Computed values

ordered Zr0.5Ti0.5SeTe, neutral tellurium-on-selenium antisite defect in a sheet, 36 atoms per supercell, pure elements as reference | DFT (PBEsol) | defect formation energy 0.70 eV
GaAl3As2Sb2 (P3m1), Cd substituting for Ga, 1 in 4 | DFT (LDA) (remark: doubtful: it includes the strain energy of another functional's geometry) | substitution energy 0.50 eV
Ag6Au2Mn (C2/m), (001) face, 12.1 Å thick film | DFT (PBEsol) | net moment 0.49 μB per atom
Ti2RuAl3 (P63/mmc), neutral Ti vacancy, 36-atom cell, from the pure elements | rev-vdW-DF2 (remark: doubtful: it includes the strain energy of another functional's geometry) | defect formation energy 2.60 eV
RhVNb2 (P4_2/mmc) | hybrid DFT (HSE06) | density of states within about 0.4 eV of the Fermi level 0.618 states/eV per atom
Ca2TaIr4Si3 (P-4m2), neutral Si-on-Ir antisite (site 1 of 3), 30-atom cell, from the pure elements | DFT (r2SCAN) | defect formation energy 2.32 eV
CoPdZn2 (P4/mmm), (110) surface, 6.2 Å film | PBEsol+DMFT | largest lasting moment of a d shell in the paramagnet 0.945 μB | largest instantaneous moment of a d shell 1.494 μB | mass enhancement of the quasiparticles 2.838
SnIn5 (R32), (10-10) face, 6.6 Å thick film | DFT (PBEsol) | density of states within about 0.2 eV of the Fermi level 0.485 states/eV per atom